{"compound": "ZnSnSb2", "space_group": "I-42d, #122", "system": "substitutional Ta on the Zn site (Ta_Zn), 1 out of 8", "method": "AK13", "calculated gap between filled and empty levels [eV]": 0.000}
{"compound": "Ge5Si2", "space_group": "R3m, #160", "system": "neutral missing Ge atom (v_Ge) (site 3 of 10), 42 atoms/cell", "method": "hybrid DFT (HSE06)", "remark": "doubtful: the run may have ended in a false, metastable or unconverged electronic or spin state", "calculated gap between filled and empty levels [eV]": 0.000}
{"compound": "orthorhombic MgSiN2", "space_group": "Pna21, #33", "system": "substitutional Ge on the N site (Ge_N) (site 2 of 2), 1 out of 16", "method": "RS-DDH", "calculated gap between filled and empty levels [eV]": 2.019, "net spin moment of the cell [μB]": 1, "largest spin moment on one atom [μB]": 0.326}
{"compound": "InTeI", "space_group": "C2/m, #12", "system": "substitutional Se on the I site (Se_I), 1 out of 12", "method": "HSE06+D3(BJ)", "calculated gap between filled and empty levels [eV]": 1.021, "net spin moment of the cell [μB]": 1, "largest spin moment on one atom [μB]": 0.584}
{"compound": "stannite-type Ag2ZnSnS4", "method": "DFT-PBEsol", "calculated gap between filled and empty levels [eV]": 0.123, "calculated widest gap near the Fermi level [eV]": 0.308}
{"compound": "SrAuP", "space_group": "P63/mmc, #194", "method": "mBJ", "calculated gap between filled and empty levels [eV]": 0.000}
{"compound": "PbSnS2", "space_group": "P1, #1", "system": "substitutional In on the Sn site (In_Sn) (site 3 of 3), 1 out of 6", "method": "hybrid DFT (HSE06)", "calculated gap between filled and empty levels [eV]": 0.000}
{"compound": "In6GaAs2Sb5", "space_group": "R3m", "method": "DFT-PBEsol", "calculated gap between filled and empty levels [eV]": 0.000}
{"compound": "Cu2CdGeTe4", "space_group": "I-42m, #121", "system": "substitutional Sc on the Cd site (Sc_Cd), 1 out of 4", "method": "r2SCAN+D3(BJ)-ATM", "calculated gap between filled and empty levels [eV]": 0.000}
{"compound": "CdCN2", "space_group": "R-3m, #166", "system": "substitutional Mn on the Cd site (Mn_Cd), 25% Mn-doped", "method": "TM", "calculated gap between filled and empty levels [eV]": 0.000}
{"compound": "SnGe5Si2", "space_group": "Amm2, #38", "method": "SCAN+rVV10", "calculated gap between filled and empty levels [eV]": 0.000}
{"compound": "FrAg2CuSe2", "space_group": "C2/m", "system": "Pb substituting for Ag, 1 in 8", "method": "DD-r2SCANH", "calculated gap between filled and empty levels [eV]": 1.408, "net spin moment of the cell [μB]": 1, "largest spin moment on one atom [μB]": 0.243}
{"compound": "Cs3CoCl5", "space_group": "I4/mcm, #140", "system": "neutral interstitial Cl (Cl_i), 36 atoms/cell", "method": "DFT-PBEsol", "calculated gap between filled and empty levels [eV]": 0.000}
{"compound": "CsRb3Cu2As2", "space_group": "Pm, #6", "system": "substitutional Sn on the As site (Sn_As) (9-fold site), 25% Sn-doped", "method": "DFT-PBEsol", "calculated gap between filled and empty levels [eV]": 0.053}
{"compound": "Cu2ZnSnS4", "space_group": "I-4", "system": "Te substituting for Zn, 1 in 4", "method": "DFT (LDA)", "calculated gap between filled and empty levels [eV]": 0.115}
{"compound": "ZrSe3", "space_group": "P21/m, #11", "system": "substitutional Ge on the Se site (Ge_Se) (site 2 of 3), 1 out of 24", "method": "hybrid DFT (HSE06)", "calculated gap between filled and empty levels [eV]": 0.000}